Simulation summary

rVV10 predicts that SiGe3S8 in P1 has a cell volume per atom of 24.2 Å3/atom.
SOGGA predicts that As_Sb in Ca₆NiSb₂ (calcium nickel antimonide) in #189 (on 1 of 12 sublattice sites) has a density of electronic states g(E) within roughly 0.4 eV on either side of the Fermi level of 0.605 states/eV per atom.
v2-sregTM gives Pd₅BiAs (palladium bismuth arsenide) in #123 a density of electronic states g(E) within roughly 0.4 eV on either side of the Fermi level of 0.529 states/eV per atom.
HSE gives the (010) face of YScTe₃ (yttrium scandium telluride) in #11 (t_film = 8.4 Å) an E_vac − E_VBM of 6.12 eV.
PET-OMat-S (machine-learned potential) gives neutral V_Co (site 5 of 6) in Co₃Cu₂ intermetallic in #8 (Cu-rich limit, 30-atom supercell) a formation energy E_f of 1.37 eV.
r²SCAN predicts that NiPt in P3m1 has a cell volume per atom of 13.4 Å3/atom.
mTASK gives Ta₂AlC MAX phase a density of electronic states g(E) within roughly 0.4 eV on either side of the Fermi level of 0.270 states/eV per atom.
r2SCAN+D3(BJ) predicts that neutral Zn_Al in Ca₅Zn₂Al intermetallic in #69 (32-atom supercell, elemental reference states) has a formation energy E_f of 0.22 eV.
LAK gives neutral V_Au (next to 4 Al, 6 Au, 1 Mg and 3 Sc) in MgScAu₄Al₂ intermetallic in #166 (32-atom supercell) a density of electronic states g(E) within roughly 0.4 eV on either side of the Fermi level of 0.351 states/eV per atom.
HISS+SOC gives Ga2Al2P3As in P3m1 a computed smallest valence-to-conduction band gap at the same k-point of 2.538 eV.
LDA predicts that Mg₈SiSn₃ in #221 has a ΔHf of -0.20 eV per atom.
r²SCAN gives Mg substituting for Zn in CaZn2GaAl in I-4m2 (1 in 10) a density of electronic states g(E) within roughly 0.4 eV on either side of the Fermi level of 0.330 states/eV per atom.
HSE06+D3(BJ) predicts that neutral Cuᵢ in Ga₂PbBr₆ (gallium lead bromide) in #146 (36-atom supercell, elemental reference states) (remark: doubtful: it includes the strain energy of another functional's geometry) has a formation energy E_f of 2.45 eV.
r²SCAN predicts that O3-type NaTiS₂ has a density of electronic states g(E) within roughly 0.2 eV on either side of the Fermi level of 0.680 states/eV per atom and a Fermi velocity averaged over the Fermi surface of 2.954 10⁵ m/s.
LDA predicts that the (100) face of LaHf₂Ir₂ intermetallic in #139 (t_film = 8.9 Å) has an E_vac − EF of 3.89 eV.
r2SCAN+rVV10 predicts that the (110) face of WRh intermetallic in #123 (t_film = 5.8 Å) (remark: doubtful: it includes the strain energy of another functional's geometry) has a surface energy γ of 3.76 J/m^2.
r²SCAN predicts that the (0001) face of Ta₂W₅ intermetallic in #166 (t_film = 6.4 Å) has a surface energy γ of 3.80 J/m^2.
HSE predicts that neutral V_Cu in Sr₃Au₄Cu₂ intermetallic in #12 (27-atom supercell) has a density of electronic states g(E) within roughly 0.4 eV on either side of the Fermi level of 0.330 states/eV per atom.
r²SCAN gives Hg₆Cd₂Se₃STe₄ in #6 an enthalpy of mixing ΔH_mix from the R3m end members Hg₃CdSe₂Te₂ and Hg₃CdS₂Te₂ of -2.730 meV per atom.
LDA gives neutral V_Pb in MgPbSnS₃ (magnesium lead tin sulfide) in #156 (24-atom supercell) a computed maximum gap around the Fermi energy of 0.500 eV and a computed E_LUMO − E_HOMO of 0.500 eV.
PET-OMAD-S (machine-learned potential) predicts that Sc₁₂Ir₂TeSe₃ in #174 has a bulk elastic modulus of 78 GPa.
r2SCAN+rVV10 gives a neutral O interstitial in TaMo3Se4Te4 in Cm (24-atom cell, from the pure elements) a formation energy E_f of -1.35 eV.
optB86b-vdW gives Te_Se (site 1 of 5) in Ta₂W₃S₅Se₅ in #8 (on 1 of 15 sublattice sites) (remark: doubtful: it includes the strain energy of another functional's geometry) an energy of substitution of 0.84 eV.
HSEsol predicts that YScAsTe(112̄0) in #160 (t_film = 6.0 Å) has a density of electronic states g(E) within roughly 0.2 eV on either side of the Fermi level of 0.464 states/eV per atom.
GGA-PBEsol predicts that the (110) face of HfIrSn intermetallic in #216 (t_film = 11.1 Å) has a surface energy γ of 1.70 J/m^2.
GGA-PBEsol predicts that Ni2AuIn in I-4m2 has a cell volume per atom of 14.2 Å3/atom.
PET-OMat-S (machine-learned potential) predicts that a neutral Np vacancy in NpAl3 in Pm-3m (32-atom cell, Al-rich) has a formation energy E_f of 1.04 eV.
HLE16 predicts that Ba3LaRuZnO8 in Amm2 has a magnetic moment of 0.21 μB/atom.
r²SCAN predicts that the (010) face of Sc₂AgGa₂ intermetallic in #12 (t_film = 4.2 Å) has a surface energy γ of 1.45 J/m^2.
HSE predicts that the (100) surface of BaAs3 in P21/c (12.9 Å film) has a computed bandgap energy of 1.70 eV.
GGA-PBEsol predicts that Pb_Tl in ErTl intermetallic in #221 (on 1 of 16 sublattice sites) (remark: doubtful) has a highest spin magnetic moment among all atomic sites of 2.421 Bohr magnetons.
WC gives Nb4AuAlC2 in P-6m2 a density of electronic states g(E) within roughly 0.2 eV on either side of the Fermi level of 0.383 states/eV per atom.